First-principles data

compound & symmetry & case & method & remark & result \\
\hline
amorphous C$_{96}$H$_{54}$ (a-C:H, [H] = 36 at.%) & - & one H2 molecule, most favorable site in one cell, center to nearest glass atom 2.41 Å before insertion, shortest contact after insertion 2.23 Å for H–H & r2SCAN+rVV10 & not checked against measurements; the glass is a bond-switching model & solution energy (relative to the free gas, negative if bound) -0.12 eV; ΔZPE of dissolution 0.07 eV \\
an extra Al atom in organosilicate glass (SiCOH) with one methyl group to three Si & - & charge +2, Fermi level at mid-gap, mean over cells' lowest sites & HSE06 on r2SCAN geometries & not checked against measurements; the glass is a bond-switching model & E$_{sol}$ vs. isolated Al atom -0.54 eV \\
NiAl & Pm-3m & Li on Ni's site, rich limits set by the pure elements or spontaneous vacancies, ignoring other compounds & RPBE on r2SCAN geometries & not checked against measurements & Li impurity formation energy in the Ni-rich limit, referenced to bulk Li 0.90 eV; Li impurity formation energy in the Al-rich limit, referenced to bulk Li -0.14 eV \\
interstitial Cd atom in fluorinated silicate glass (SiOF) containing 7% F & - & charge state 0, ground-state site in each structural model, averaged over models & r2SCAN+rVV10 on r2SCAN geometries & not checked against measurements; the glass is a bond-switching model & solution energy relative to bulk Cd 0.96 eV; E$_{sol}$ vs. isolated Cd atom -0.37 eV \\
an extra Cu atom in amorphous TiSi2O6 & - & charge +2, Fermi level at mid-gap, mean over cells' lowest sites & r2SCAN+rVV10 on r2SCAN geometries & not checked against measurements; a learned potential made the glass & solution energy relative to bulk Cu 1.36 eV; E$_{sol}$ vs. isolated Cu atom -2.78 eV \\
AlTi & P4/mmm & bound N–vacancy pair, with the vacancy on the Al site,, N adjacent to 1 Al and 4 Ti, including the cost of creating the Al vacancy, relative to gas-phase N$_{2}$ and pure aluminum & r2SCAN+rVV10 on rescaled r2SCAN geometries & not checked against measurements; run without spin, though r2SCAN would give the crystal moments & dissolution energy neglecting zero-point vibrations -0.09 eV; solution energy including r2SCAN zero-point energy -0.07 eV \\
interstitial Ge atom in amorphous hydrogenated silicon nitride, a-SiN:H, containing 20 at.% H & - & charge state 0, ground-state site in each structural model, averaged over models & DD-PBE0 on r2SCAN geometries & not checked against measurements; the glass is a bond-switching model; the guest binds to a flaw of the glass in some cells & E$_{sol}$ vs. isolated Ge atom -2.20 eV \\
interstitial Ca in amorphous Si$_{3}$N$_{4}$ & - & charge state +2, E$_{F}$ at midgap, averaged over the lowest-energy site of each cell & HSE06 on r2SCAN geometries & not checked against measurements; a learned potential made the glass; the guest binds to a flaw of the glass in some cells & E$_{sol}$ vs. isolated Ca atom -3.38 eV \\
organosilicate glass (SiCOH) with two methyl groups to three Si (modelled as Si27C18O45H54) & - & one H2 molecule, at one cell's lowest site, centred 2.75 Å from the nearest atom of the undisturbed glass, closest contact H to H 2.59 Å & PBE0-D3(BJ) on r2SCAN+rVV10 geometries & not checked against measurements; the glass is a bond-switching model & solution energy (relative to the free gas, negative if bound) -0.11 eV \\
CNTi$_{2}$ & I4$_{1}$/amd & cobalt atom occupying a nitrogen lattice site ($\mathrm{Co_{N}}$), alloy with ordered site occupancies & PBEsol on r2SCAN geometries & not checked against measurements & Co impurity formation energy, referenced to bulk Co and N$_{2}$ 6.19 eV \\
an extra Al atom in borophosphosilicate glass with three B and two P to 14 Si & - & charge +2, Fermi level at mid-gap, mean over cells' lowest sites & DD-PBE0 on r2SCAN geometries & not checked against measurements; the glass is a bond-switching model; charge or spin leaves the guest in some cells & E$_{sol}$ vs. isolated Al atom -3.77 eV \\
interstitial Mg in amorphous Ru$_{37}$Ta$_{37}$N$_{26}$ & - & relaxation started from the biggest holes in the network, averaged over sites & RPBE on r2SCAN geometries & not checked against measurements; a learned potential made the glass & solution energy relative to bulk Mg 0.57 eV \\
interstitial Ru in amorphous NbN & - & relaxation started from the biggest holes in the network, averaged over sites & PBEsol on r2SCAN geometries & not checked against measurements; a learned potential made the glass; the glass settled further at some sites & solution energy relative to bulk Ru 0.31 eV \\
amorphous SiBCN with 8 at.% H (Si$_{28}$B$_{24}$N$_{54}$C$_{8}$H$_{10}$ model) & - & one Ar atom, most favorable site in one cell, center to nearest glass atom 3.13 Å before insertion, shortest contact after insertion 3.15 Å for Ar–H & rev-vdW-DF2 on r2SCAN+rVV10 geometries & not checked against measurements; the glass is a bond-switching model; bonds of the glass change; counted from a lower form of the glass & solution energy (relative to the free gas, negative if bound) -0.25 eV \\
N$_{2}$TaTi & I4$_{1}$/amd & nickel atom occupying a tantalum lattice site ($\mathrm{Ni_{Ta}}$), alloy with ordered site occupancies & RPBE on r2SCAN geometries & not checked against measurements & defect formation energy of dissolved Ni, chemical potentials fixed by bulk Ni and bulk Ta 1.76 eV \\
hydrogenated amorphous silicon-carbon alloy (a-SiC:H) with 42 at.% H (model composition Si$_{40}$C$_{44}$H$_{60}$) & - & one H2 molecule, most favorable site in one cell, center to nearest glass atom 2.74 Å before insertion, shortest contact after insertion 2.60 Å for H–H & rev-vdW-DF2 on r2SCAN+rVV10 geometries & not checked against measurements; the glass is a bond-switching model & solution energy (relative to the free gas, negative if bound) -0.17 eV \\
Ag & Fm-3m & fluorine in an interstitial position ($\mathrm{F_{i}}$), most favorable site, F 6-fold coordinated to Ag, μ_F referenced to HF consumed and H$_{2}$ formed & PBEsol on rescaled r2SCAN geometries & not checked against measurements & dissolution energy neglecting zero-point vibrations 2.18 eV; solution energy including r2SCAN zero-point energy 2.11 eV \\
CTi & Fm-3m & ruthenium atom occupying a titanium lattice site ($\mathrm{Ru_{Ti}}$) & DFT (r2SCAN) & not checked against measurements & defect formation energy of dissolved Ru, chemical potentials fixed by bulk Ru and bulk Ti 3.37 eV \\
an extra Tl atom in hydrogenated amorphous silicon nitride (SiN:H) with 20% H & - & charge +2, Fermi level at mid-gap, mean over cells' lowest sites & DD-PBE0 on r2SCAN geometries & not checked against measurements; the glass is a bond-switching model; charge or spin leaves the guest in some cells; the guest binds to a flaw of the glass in some cells; this method may prefer other sites & E$_{sol}$ vs. isolated Tl atom 1.33 eV \\
CuAl2 & I4/mcm & Co on Al's site & RPBE on r2SCAN geometries & not checked against measurements & defect formation energy of dissolved Co, chemical potentials fixed by bulk Co and bulk Al 0.75 eV \\
NTi$_{2}$ & P4$_{2}$/mnm & silicon atom occupying a titanium lattice site ($\mathrm{Si_{Ti}}$) & RPBE on r2SCAN geometries & not checked against measurements & defect formation energy of dissolved Si, chemical potentials fixed by bulk Si and bulk Ti 3.05 eV \\
a-SiCN:H with 21 at.% H (modeled as Si$_{46}$N$_{32}$C$_{26}$H$_{28}$) & - & one HF molecule, most favorable site in one cell, center to nearest glass atom 2.07 Å before insertion, shortest contact after insertion 1.44 Å for H–N & r2SCAN+rVV10 & not checked against measurements; the glass is a bond-switching model; for the intact gas, which may also react with the glass & solution energy (relative to the free gas, negative if bound) -0.95 eV; ΔZPE of dissolution 0.03 eV \\
N$_{3}$Nb$_{4}$ & I4/mmm & ruthenium atom occupying a niobium lattice site ($\mathrm{Ru_{Nb}}$), lowest-energy inequivalent site & DFT (r2SCAN) & not checked against measurements & defect formation energy of dissolved Ru, chemical potentials fixed by bulk Ru and bulk Nb 2.36 eV \\
Al$_{3}$Ti & I4/mmm & tin atom occupying a titanium lattice site ($\mathrm{Sn_{Ti}}$) & PBEsol on r2SCAN geometries & not checked against measurements & defect formation energy of dissolved Sn, chemical potentials fixed by bulk Sn and bulk Ti 3.04 eV \\